Computed values

At the r²SCAN level, the (10-1) surface of Ti4Ta2C5 in C2/m shows a work function Φ of 3.76 eV.
At the HSE06 level, 2H-WS2 in P63/mmc shows a HSE06 Fermi surface complexity factor for electrons of 5.9, an effective mass m* of electrons along the axis of smallest mass from the HSE06 hybrid functional of 0.54 mₑ, a largest principal electron effective mass (HSE06) of 0.58 mₑ, a minimum same-k energy spacing from the lowest conduction band to the next near the conduction band minimum in HSE06 of 0.00 eV, an assured n-type complexity factor calculated with the HSE06 hybrid functional of 5.7 and an assured conduction-band density of states effective mass at the HSE06 level of 1.78 mₑ.
At the Boltzmann equation in r²SCAN level, NaYSiO4 in Pnma shows a Wigner coherence term as a fraction of the total lattice thermal conductivity at 300 K (r2SCAN, Boltzmann transport) of 6.52 %, a highest-to-lowest directional ratio of lattice thermal conductivity κ_l at 300 K obtained by solving the BTE with r2SCAN force constants of 1.41, a κ_lat along the lowest-conductivity axis (T = 300 K, r²SCAN) of 4.54 W/m-K, an average frequency-normalised phonon linewidth at 300 K (Boltzmann transport, r2SCAN) of 1.58 % and an orientation-averaged phonon thermal conductivity at 300 K from r²SCAN Boltzmann transport calculations of 5.48 W/m-K.
According to r²SCAN, Zr6PtSb2 in P-62m has a bulk elastic modulus of 125 GPa.
At the r²SCAN's bands fitted to HSE06's (with spin-orbit coupling) level, Cu2MgSiTe4 in I-42m (temperature: 300, bands: hse06, carriers: electrons, doping: 19) shows a bandgap of the input band structure (HSE06 with SOC) of 1.45 eV.
According to r²SCAN, Sc2UO6 in P321 has a shear modulus G of 54 GPa and a Young's modulus of 145 GPa.
According to r²SCANh, valentinite (Sb2O3) has a net magnetic moment μ of 0.00 μB/atom.
According to r²SCAN, LiSc3O4 in Pm-3m has a shear modulus G of 123 GPa and a Young's modulus of 303 GPa.
According to r²SCAN+rVV10, Hf2Te3 (2-1-13) in R-3 has a surface energy per unit area of 0.69 J m-2.
According to evGW0 from r²SCAN, ZnHfN2 in P3m1 has a minimum direct band gap (evGW0) of 3.84 eV.
According to r²SCAN+rVV10, BiAs2Te3 in P-3m1 (remark: only rough, in a semimetal) has a second-highest principal plasma energy divided by the highest of 1.
According to Boltzmann equation in the hybrid HSE06, ordered Sc0.5Al0.5N in Pmc2_1 has a relative coherence contribution to the lattice thermal conductivity at 300 K (BTE, HSE06) of 0.32 %, a ratio of maximum to minimum directional lattice thermal conductivity at 300 K from the Boltzmann transport equation with HSE06 of 1.53, a κ_L along the lowest-κ direction at 300 K (HSE06, BTE) of 40.23 W/m-K, a HSE06-BTE average phonon linewidth normalized by frequency at 300 K of 0.55 %, an average κ_L at 300 K (HSE06, BTE) of 53.38 W/m-K and a HSE06 mean lattice thermal conductivity κ_lat at 300 K including boundary scattering in 20 nm grains of 14.3 W/m-K.
According to r²SCAN, for the best-conducting or the mean polarisation, TaGe in P213 (remark: above a zero of ε1 at 0.99 eV that is too damped to count) has a lowest plasmon energy for the most conductive or the average polarisation of 20.09 eV.
According to HSE06, YTi2O5 in Pmn2_1 has a HSE06 BTE mean free path Λ_50 at 50% thermal conductivity accumulation at 300 K of 13.0 nm, a τ_4ph⁻¹/τ_tot⁻¹ for heat-carrying phonons at T = 300 K (HSE06, Boltzmann equation) of 4.9 % and a bulk-normalised phonon thermal conductivity κ_ph/κ_ph,bulk at grain size d = 50 nm and T = 300 K (HSE06) of 73.2 %.
At the r²SCAN level, Na2Pd2Sb in C2/c shows a density ρ of 5.73 g/cm³, a ΔE vs. competing phases of 88 meV/atom, a cohesion energy of 2.99 eV per atom and an electronic DOS g(E_F) of 0.19 per eV per atom.
According to r²SCAN, Ta2Ni9Cu (100) in C2/m (spin polarization neglected) has a work function Φ of 4.84 eV.